When rhombohedral AsGa₅Sb₄ (R3m, No. 160) (-1% isotropic strain within the (10-10) plane) is calculated with PBEsol, the cell parameter along the c axis is 51.64 Å, the mass density is 5.597 g cm⁻³, the nearest-neighbor distance averaged over all atoms is 2.572 Å, the shortest bond length from As to its first coordination sphere is 2.443 Å, the first-shell As bond distance (max.) is 2.564 Å and the strain perpendicular to the (10-10) plane is 0.686 %.
We ran PBEsol on cubic Al₅Co₃ (Im-3m, No. 229) and found that its N(E) within ~0.2 eV of EF is 0.542 states/eV per atom, its spin polarization ratio near the Fermi energy is 7.29 % and its maximum site-projected spin moment is 0.218 μ_B.
When orthorhombic GeO₄Sn (Cmmm, No. 65) ([100] axis strained uniaxially by +1.5%) is calculated with LDA, the lowest optical-branch frequency at the BZ center (negative for an imaginary mode) is 114.1 cm-1.
We ran PBE on monoclinic As₂HgMgO₇ (C2, No. 5) and found that its calculated smallest valence-to-conduction band gap at the same k-point is 1.872 eV.
We ran rev-vdW-DF2 on hexagonal C₂GePb₃ (P6₃mc, No. 186) and found that its E_form is 1.19 eV/atom.
When monoclinic GaIn₃Se₃Te (Pm, No. 6) (-2.25% isotropic strain within the (001) plane) is calculated with PBE+D3(BJ), the mh* (harmonic average over directions) is 0.181 m₀, the strain energy is 7.389 meV per atom and the mean in-plane stress (negative in compression) is -1.821 GPa.
We ran PET-OMat-S (machine-learned potential) on tetragonal BCNd (I4mm, No. 107) and found that its elastic stiffness constant C11 is 147.8 GPa, its elastic stiffness constant C12 is 49.01 GPa, its elastic stiffness constant C13 is 9.12 GPa, its elastic stiffness constant C33 is 303.8 GPa and its elastic stiffness constant C44 is -16.19 GPa.
We ran LDA on monoclinic Cd₂MgS₄Sn (C2/m, No. 12) (pressurized to 12 GPa) and found that its volume per atom is 17.7 Å³ per atom.
We ran PET-MAD-S 1.6 (machine-learned potential) on B11 CuTi (pressurized to 6 GPa) (remark: without LO-TO splitting) and found that its highest phonon wavenumber at q = 0 (without LO–TO splitting) is 322 cm-1.
When orthorhombic As₄B₃Ga (Pmm2, No. 25) is calculated with PBEsol, the volume per atom is 15.7 Å³ per atom.
When tetragonal CoNiSiSn (P4mm, No. 99) is calculated with AM05 (remark: doubtful), the N(E) within ~0.2 eV of EF is 0.558 states/eV per atom.
When orthorhombic GeSi₇ (Pmm2, No. 25) (pressurized to 2 GPa) is calculated with HSE06, the calculated VBM–CBM gap is 1.06 eV.
We ran PBEsol on La2FeAlO6 (Fm-3m) (remark: doubtful: the run may have ended in a false, metastable or unconverged electronic or spin state) and found that its maximum site-projected spin moment is 3.752 μ_B, its N(E) within ~0.2 eV of EF is 0.713 states/eV per atom and its spin polarization ratio near the Fermi energy is -21.46 %.
When hexagonal GeLi₈O₆ (P6₃cm, No. 185) is calculated with PBEsol, the effective mass of electrons is 0.61 m₀.
We ran PBE on α-GeTe (R3m) (+1.5% biaxial strain in the (0001) plane) and found that its strain perpendicular to the (0001) plane is -1.453 %.
When rhombohedral Pb₂ZrTiO₆ (PZT 50/50) (R3m, No. 160) is calculated with r²SCAN (remark: doubtful: the cell is unstable against strain in DFT), the Voigt–Reuss–Hill shear modulus is 32.90 GPa, the polycrystalline Young's modulus (Hill) is 91.05 GPa, the elastic stiffness constant C11 is 240.2 GPa, the elastic stiffness constant C12 is 110.7 GPa, the elastic stiffness constant C13 is 71.05 GPa and the elastic stiffness constant C33 is 201.2 GPa. Experiment gives PbZr0.5Ti0.5O3 (alloy) a shear modulus of 30 GPa (ceramic, sample possibly porous).